Crystal	Space group	Case	Functional	Remark	Result
CrB-type HfAl	Cmcm, no. 63	-	PBEsol	not checked against measurements	product of bulk resistivity and electron mean free path for current along a, with constant mean free path 7.07 ×10⁻¹⁶ Ω m²; resistivity–mean free path product for transport along b, constant-λ approximation 21.2 ×10⁻¹⁶ Ω m²; ρλ along the c axis at constant λ 19.8 ×10⁻¹⁶ Ω m²; orientation-averaged ρ₀λ figure of merit in the constant-mean-free-path approximation 12.5 ×10⁻¹⁶ Ω m²
Cu1 Ga1 Zr1	P6₃/mmc, no. 194	-	RPBE	not checked against measurements; the lattice has imaginary phonons at 295 K in one or more functionals	product of bulk resistivity and electron mean free path for current along a, with constant mean free path 12.6 ×10⁻¹⁶ Ω m²; ρλ along the c axis at constant λ 8.33 ×10⁻¹⁶ Ω m²; orientation-averaged ρ₀λ figure of merit in the constant-mean-free-path approximation 10.7 ×10⁻¹⁶ Ω m²
PbNb3S6	P63/mcm	r2SCAN structure	HSE06	-	product of bulk resistivity and electron mean free path for current along a, with constant mean free path 26.6 ×10⁻¹⁶ Ω m²; ρλ along the c axis at constant λ 726 ×10⁻¹⁶ Ω m²; ρ·λ (constant-MFP model, with ρ taken as 3/Tr σ) 39.1 ×10⁻¹⁶ Ω m²
CaAg2Ge2	I4/mmm	r2SCAN structure	r2SCAN + SOC	-	product of bulk resistivity and electron mean free path for current along a, with constant mean free path 18.6 ×10⁻¹⁶ Ω m²; ρλ along the c axis at constant λ 11.9 ×10⁻¹⁶ Ω m²; ρ·λ (constant-MFP model, with ρ taken as 3/Tr σ) 15.7 ×10⁻¹⁶ Ω m²
Al2 Mg1	I4₁/amd, no. 141	-	TASK	not checked against measurements	product of bulk resistivity and electron mean free path for current along a, with constant mean free path 7.98 ×10⁻¹⁶ Ω m²; ρλ along the c axis at constant λ 9.62 ×10⁻¹⁶ Ω m²; orientation-averaged ρ₀λ figure of merit in the constant-mean-free-path approximation 8.46 ×10⁻¹⁶ Ω m²
I2 La2 P1	P3̄m1, no. 164	r2SCAN structure	r2SCAN + SOC	without dispersion, so weakly bound layers or chains may lie too far apart	product of bulk resistivity and electron mean free path for current along a, with constant mean free path 25.6 ×10⁻¹⁶ Ω m²; ρλ along the c axis at constant λ 2010 ×10⁻¹⁶ Ω m²; ρ·λ (constant-MFP model, with ρ taken as 3/Tr σ) 38.1 ×10⁻¹⁶ Ω m²
Au1 Na1 Sn1	Pnma, no. 62	r2SCAN structure, axes b < a < c	r2SCAN	-	product of bulk resistivity and electron mean free path for current along a, with constant mean free path 37.6 ×10⁻¹⁶ Ω m²; resistivity–mean free path product for transport along b, constant-λ approximation 19.8 ×10⁻¹⁶ Ω m²; ρλ along the c axis at constant λ 23.6 ×10⁻¹⁶ Ω m²; ρ·λ (constant-MFP model, with ρ taken as 3/Tr σ) 25.1 ×10⁻¹⁶ Ω m²
NbRu	P4/mmm	r2SCAN structure	r2SCAN + SOC	the lattice has imaginary phonons at 295 K in one or more functionals	product of bulk resistivity and electron mean free path for current along a, with constant mean free path 5.89 ×10⁻¹⁶ Ω m²; ρλ along the c axis at constant λ 4.69 ×10⁻¹⁶ Ω m²; ρ·λ (constant-MFP model, with ρ taken as 3/Tr σ) 5.43 ×10⁻¹⁶ Ω m²